When Ba₅GeN₂ (P2₁/m) is calculated with r2SCAN (remark: the magnetic order is undecided), the magnetization M is 0.06 μ_B/atom. We ran r²SCAN+rVV10 on CuGa₂RhS₅ (copper gallium rhodium sulfide) (Cm) and found that its E_f is -0.71 eV/atom. When KGaSe₂ (potassium gallium selenide) (I-4m2) is calculated with r²SCAN+rVV10, the calculated E_gap is 1.43 eV. We ran HSE06 on NaBaAsO₄ (P3m1) and found that its cell volume per atom is 15.4 Å3/atom. In experiments on CaCO3 (Pnma), the density is 2.93 g/cm³ (aragonite, mineral specific gravity). In experiments on CaCO3 (R-3c), the cohesive energy is 2849.3 kJ/mol (298 K, standard enthalpy of atomisation). When aragonite (calcium carbonate) is calculated with r2SCAN, the density is 2.96 g/cc, the energy above the convex hull of competing phases is -223 meV/atom and the cohesion energy is 6.08 eV/atom. When the Ba-Hf-Sn compound BaHf₅Sn₃ (P-6m2) is calculated with r2SCAN, the cell volume per atom is 26.5 Å3/atom. We ran r²SCAN+rVV10 on the Pd-Cu-Bi compound PdCu₂Bi (C2/m) and found that its E_f is -0.11 eV/atom. We ran r2SCAN on Ga₂Ti₅N₃ (gallium titanium nitride) (R-3m) and found that its density is 5.72 g/cc, its energy above the convex hull of competing phases is 13 meV/atom, its cohesion energy is 5.79 eV/atom and its density of states at the Fermi level is 0.56 per eV per atom.